Calculated properties

Formula, Symmetry, Method, Result
trigonal Br1 I2 K3, "P-3m1, no. 164", r2SCAN+rVV10, principal EFG component V_zz at the I site 2.12 ×10²¹ V/m²; EFG asymmetry (I) 0.00; absolute value of the nuclear quadrupole coupling constant of iodine 35.3 MHz; maximum iodine nuclear quadrupole resonance (NQR) frequency 10.6 MHz; principal EFG component V_zz at the Br site -2.29 ×10²¹ V/m²; EFG asymmetry (Br) 0.00
tetragonal Ca1 P2 Pt7 Sb2, "I4/mmm, no. 139", r2SCAN, "CIELAB lightness 81; CIELAB a* (+ red, − green) -2; yellowness (b*) 0.00; chroma C* 2"
cubic Al4 La1 Y1, "F-43m, no. 216", r2SCAN, number of 3p electrons per aluminum atom in filled states 2.2; centroid of the occupied Al 3p PDOS (E_F = 0) -2.99 eV
Rh3Ir4, I4/mmm, r2SCAN, modulus of elasticity in shear 206 GPa; Young modulus 514 GPa; ν 0.24; mass per unit volume 18.3 g/cm^3; bulk modulus 335 GPa; universal anisotropic index 0.19